First-principles data

Fe2Co6PdPtNi6 (space group #107) was studied in AM05, where its total magnetic moment per atom equals 1.3 Bohr magnetons per atom. Within PBE+D3(BJ), 1T-vanadium ditelluride (space group #164) is found to have a total magnetic moment per atom of 0.2 Bohr magnetons per atom. Within r²SCAN, the (1 0 0) surface of CoCu2 (space group #139) (3.7 Å thick layer) is found to have a total magnetic moment per atom of 0.7 Bohr magnetons per atom. Within optB88-vdW, an atomically thin sheet of tetragonal iron telluride (4 monolayers) is found to have a total magnetic moment per atom of 1.0 Bohr magnetons per atom. The (1 1 1) surface of iron (space group #225) (3.9 Å thick layer) was studied in PBE (remark: doubtful), where its total magnetic moment per atom equals 0.5 Bohr magnetons per atom. The (110) surface of FePt2Ni (space group Pmmm) (4.3 Å film) was studied in optB88-vdW, where its total magnetic moment per atom equals 1.2 Bohr magnetons per atom. CoCu5 (space group #10) was studied in RPBE, where its total magnetic moment per atom equals 0.2 Bohr magnetons per atom. L10-ordered MnGa was studied in PBEsol, where its total magnetic moment per atom equals 1.3 Bohr magnetons per atom. Within PBEsol, CoAgAl2 (space group #123) is found to have a total magnetic moment per atom of 0.1 Bohr magnetons per atom. Within PBE, the (10-10) surface of Pd5Ni (space group #164) (4.8 Å thick layer) is found to have a total magnetic moment per atom of 0.3 Bohr magnetons per atom. The (1 1 0) surface of MnCoNi2 (space group #47) (8.3 Å thick layer) was studied in PW91, where its total magnetic moment per atom equals 1.7 Bohr magnetons per atom. Within r²SCAN, the (1 1 0) surface of MoNiSi (space group #216) (4.0 Å thick layer) is found to have a total magnetic moment per atom of 0.0 Bohr magnetons per atom. The (1 1 0) surface of europium hexaboride (space group #221) (8.8 Å thick layer) was studied in PBEsol, where its total magnetic moment per atom equals 1.0 Bohr magnetons per atom. Within LDA, an atomically thin sheet of Fe2PBr (space group #99) (4 monolayers) is found to have a total magnetic moment per atom of 1.1 Bohr magnetons per atom. Within r²SCAN, MnFeB8 (space group #10) is found to have a total magnetic moment per atom of 0.1 Bohr magnetons per atom. Within rev-vdW-DF2, an atomically thin sheet of CuSn3O4 (space group #107) (1L) is found to have a total magnetic moment per atom of 0.1 Bohr magnetons per atom. A (0001) slab of silver (≈14 Å thick, Ag → Ti substitution at the outermost Ag sites) was studied in WC, where its total magnetic moment per atom equals 0.3 Bohr magnetons per atom. The (1 1 0) surface of nickel (space group #225) (8.7 Å thick layer) was studied in PBEsol, where its total magnetic moment per atom equals 0.7 Bohr magnetons per atom. Within WC, Li4Mn3FeAs4O16 (space group Pm) (remark: not the ground state) is found to have a total magnetic moment per atom of 0.7 Bohr magnetons per atom. Within PBEsol, manganese aluminum boride MAB phase is found to have a total magnetic moment per atom of 0.1 Bohr magnetons per atom. Within PBE, the (1 0 0) surface of CoCdAs (space group #129) (6.0 Å thick layer) is found to have a total magnetic moment per atom of 0.0 Bohr magnetons per atom. rhombohedral praseodymium aluminate was studied in LDA, where its total magnetic moment per atom equals 0.4 Bohr magnetons per atom. The (11-20) surface of CoNi (space group R-3m) (7.3 Å film) was studied in PBEsol, where its total magnetic moment per atom equals 1.2 Bohr magnetons per atom. A (110) slab of iron rhodium (≈10 Å thick, Fe → Al substitution at the outermost Fe sites) was studied in LDA, where its total magnetic moment per atom equals 1.3 Bohr magnetons per atom. Within r²SCAN, the (11-20) surface of LiCrPBr (space group #156) (7.0 Å thick layer) is found to have a total magnetic moment per atom of 0.8 Bohr magnetons per atom. Within PBEsol, a (001) film of Fe2Ni3 (about 13 Å thick ({110} on the underlying cubic axes), with Pt for the outermost Ni) is found to have a total magnetic moment per atom of 1.5 Bohr magnetons per atom. Within PBE, a (0001) slab of cobalt (film thickness ~10 Å) is found to have a total magnetic moment per atom of 1.6 Bohr magnetons per atom. Within PBE, erbium orthovanadate (space group #141) is found to have a total magnetic moment per atom of 0.5 Bohr magnetons per atom. A (10-10) slab of chromium monotelluride (film thickness ~10 Å) was studied in PBEsol, where its total magnetic moment per atom equals 1.9 Bohr magnetons per atom. The (100) surface of La2Co2O3Se2 (space group I4/mmm) (4.0 Å film) was studied in HSEsol (remark: not the ground state), where its total magnetic moment per atom equals 0.5 Bohr magnetons per atom. The (0 0 1) surface of TiVSi4 (space group #13) (6.1 Å thick layer) was studied in revPBE, where its total magnetic moment per atom equals 0.2 Bohr magnetons per atom. C38-type manganese aluminum germanide was studied in LDA, where its total magnetic moment per atom equals 0.6 Bohr magnetons per atom. Experimentally, MnAlGe (P4/nmm) has a saturation moment per atom of 0.567 μB (Cu2Sb type).